First-principles data

At the r²SCAN level, Zr₂RuOsFe₂Sn₂ [#111] (remark: doubtful: the gap is so narrow that the bands may be crossed or inverted) shows a computed energy gap of 0.13 eV.